When the (110) face of AlWNbTi in P4mm, tetragonal (4.6 Å thick film) is calculated with rev-vdW-DF2, the density of states within about 0.2 eV of the Fermi level is 1.237 states/eV per atom.